| Crystal | Space group | Case | Theory | Remark | Result | experiment |
|---|---|---|---|---|---|---|
| the reaction SiH2I2* → SiHI2* + H* on Ru/Si-terminated CsCl-type RuSi(110) precovered with 2.1 tmm per nm² | - | 0.97 nm² cell, tmm: trimethylenemethane | RPBE//rev-vdW-DF2 | the surface itself rearranges; the layer rearranges into a higher form than its reference, and a lower one may exist; the barrier may be too low, as DFT didn't follow the whole path | reverse activation barrier from the separately adsorbed products 1.22 eV; energy of the transition state relative to the gas-phase reactant 0.32 eV | - |
| single Pd dopant replacing a host atom 4.1 Å under the Cu(111) surface | - | - | rev-vdW-DF2 | this method missed its lab check on pure metals | substitution energy (Pd taken from solid Pd, Cu returned to solid Cu) -0.42 eV | - |
| zinc-blende CdTe | F-43m | Ni dopant on a Cd site (NiCd) | HSE06 | spin-orbit coupling matters here, and is left out; less sure for a partly filled d or f shell; this method missed its lab check | transition level above valence band (0/-1) 1.04 eV; transition level below conduction band (0/-1) 0.53 eV | CdTe (F-43m): defect level below the conduction band = 0.92 eV (for Ni, deep acceptor, Cd site) |
| Rh(Me-amd)(CO)2(g) + Cl(g) → Rh(CH3NC(CH3)NCH2)(CO)2(g) + HCl(g) | - | Me-amd: N,N'-dimethylacetamidinate | transition-state theory with Eckart tunneling on PBE0-D3(BJ)//ωB97X-D3(BJ) | not checked against measurements; in ωB97M-V at 300 °C it's limited by collisions, so only an upper bound; overstated, as the saddle lies below the reactants | log10 of the rate constant in cm³ molecule⁻¹ s⁻¹ (100 °C, high-pressure limit) -9.4; log10 of the rate constant in cm³ molecule⁻¹ s⁻¹ (200 °C, high-pressure limit) -9.3; log10 of the rate constant in cm³ molecule⁻¹ s⁻¹ (300 °C, high-pressure limit) -9.3; log10 of the rate constant in cm³ molecule⁻¹ s⁻¹ (400 °C, high-pressure limit) -9.3 | - |
| bare (111)-oriented silver surface | - | ordered monolayer of the carboxylic acid C12H24O2 (R-COOH → RCOO* + ½ H2, R = undecyl) | optB88-vdW on rev-vdW-DF2 geometries | this kind of calculation missed its lab check | packing density with the lowest energy per molecule (out of 3.97, 4.63 and 5.56) 5.56 molecules/nm² | - |
| bare (111)-oriented iridium surface | - | C atom (bonded to H and 2 C, and to Ir of the surface; one of 4 alike) of intact adsorbed CoCp2, areal coverage of 0.98 per square nanometer | PBEsol ΔSCF on r²SCAN+rVV10 geometries | not checked against measurements; partly dissociated, with a bond stretched by over 18%; may be in another magnetic state | core-level C 1s binding-energy shift (relative to C bonded to 4 H in gaseous CH4, after adding the adsorbate-free surface's work function) -1.38 eV | - |
| amorphous In-Zn oxide (In:Zn = 1:2) | - | O atom (bonded to 2 In and 2 Zn; 3.93 Å from the defect) at an O vacancy holding one H (charge +1; as H on metal; the missing O was bonded to 1 In and 3 Zn; nearest metals Zn at 1.9 Å, Zn at 2.0 Å, In at 2.3 Å, Zn at 2.6 Å and Zn at 3.4 Å) | LAK on r²SCAN geometries | such values missed their lab check; a learned potential made the glass | quadrupole coupling C_Q of ¹⁷O 2.29 MHz | - |
| amorphous Ga2O3 | - | O atom (bonded to 3 Ga; 3.96 Å from the defect) at an O vacancy (charge +2; the missing O was bonded to 3 Ga; nearest metals Ga at 1.6 Å, Ga at 2.1 Å, Ga at 2.2 Å, Ga at 3.1 Å and Ga at 3.3 Å) | LAK on r²SCAN geometries | such values missed their lab check; a learned potential made the glass; includes a lasting rearrangement of the glass | quadrupole coupling C_Q of ¹⁷O -5.26 MHz | - |